{"formula": "GaS2", "sg": "P-1, No. 2", "case": "temperature: 300, bands: hse06, doping: 19", "xc": "Boltzmann transport at a constant relaxation time (r2SCAN's bands fitted to HSE06's, with spin-orbit coupling)", "Seebeck coefficient at room temperature and an electron concentration of 10¹⁹ cm⁻³ in the constant relaxation time approximation [uV/K]": -351, "conductivity mass of electrons (n = 10¹⁹ cm⁻³, T = 300 K) [mₑ]": 0.54, "complexity factor at room temperature under 10¹⁹ cm⁻³ electron doping": 4.7, "(S²σ)_max for electron doping (CRTA, τ = 10 fs, T = 300 K) [μW/(cm K²)]": 20.0, "peak thermoelectric power factor (PF) for electrons along the most favorable axis at room temperature with a constant relaxation time of 10 fs [μW/(cm K²)]": 59.1, "thermoelectric power factor (PF) anisotropy ratio, best/worst axis, with electron doping optimized for the best axis (T = 300 K)": 90.2}
{"formula": "Ag2ZnGeTe4", "sg": "I-4", "case": "temperature: 300, bands: hse06, doping: 19", "xc": "Boltzmann transport at a constant relaxation time (r2SCAN's bands fitted to HSE06's, with spin-orbit coupling)", "Seebeck coefficient at room temperature and an electron concentration of 10¹⁹ cm⁻³ in the constant relaxation time approximation [uV/K]": -224, "conductivity mass of electrons (n = 10¹⁹ cm⁻³, T = 300 K) [mₑ]": 0.30, "complexity factor at room temperature under 10¹⁹ cm⁻³ electron doping": 2.5, "(S²σ)_max for electron doping (CRTA, τ = 10 fs, T = 300 K) [μW/(cm K²)]": 5.7, "peak thermoelectric power factor (PF) for electrons along the most favorable axis at room temperature with a constant relaxation time of 10 fs [μW/(cm K²)]": 6.3, "thermoelectric power factor (PF) anisotropy ratio, best/worst axis, with electron doping optimized for the best axis (T = 300 K)": 1.4}